Computed values

compound, space group, theory, calculated band gap E_g [eV]
CuSn2, Fm-3m, HISS, 0.0